| Compound | Space group | System | Functional | Remark | Surface energy [J/m²] |
|---|---|---|---|---|---|
| CoFe2Ni3 | Cmmm, #65 | (010) slab, 10.4 Å film | r2SCAN | - | 2.6 |
| La3Sb2Sn | Immm, #71 | (010) slab, 9.7 Å film | HSE06 | doubtful: it includes the strain energy of another functional's geometry | 0.5 |
| CrRu5 | Cm, #8 | (010) slab, 5.3 Å film | PBEsol | - | 3.6 |
| In4SnTe5 | I4/mmm, #139 | (110) slab, 12.4 Å film | PBEsol | - | 0.2 |
| CoLa2Si | R3m, #160 | (11-20) slab, 6.1 Å film | LDA | doubtful: it includes the strain energy of another functional's geometry | 1.1 |
| AuCl2K | C2/m, #12 | (010) slab, 14.8 Å film | PBEsol | - | 0.1 |
| Cu2PdY3 | P4/mmm, #123 | (110) slab, 9.7 Å film | SCAN+rVV10 | doubtful: it includes the strain energy of another functional's geometry | 1.3 |
| RuIrCo3 | Imm2 | (010) surface, 5.3 Å film | vdW-DF-cx | doubtful: it includes the strain energy of another functional's geometry | 3.5 |
| O4PuSr | R-3m, #166 | (11-20) slab, 3.9 Å film | MACE-MPA-0 (machine-learned potential) | - | 0.5 |
| lapieite (CuNiS3Sb) | - | (010) slab, 3.7 Å film | vdW-DF2 | doubtful: it includes the strain energy of another functional's geometry | 0.4 |
| Ti3MnPd4 | P4/mmm | (110) surface, 4.4 Å film | r2SCAN | doubtful | 1.6 |
| CN3Zr4 | P4/mmm, #123 | (110) slab, 6.9 Å film | PET-OMat-S (machine-learned potential) | - | 1.3 |